formula; space group; theory; one-dimensional rms displacement of Ba atoms at 298 K [angstrom]; one-dimensional rms displacement of Sr atoms at 298 K [angstrom]; one-dimensional rms displacement of As atoms at 298 K [angstrom]
barium strontium arsenide (BaSr₂As₂); P3̄m1; r2SCAN+rVV10; 0.126; 0.122; 0.118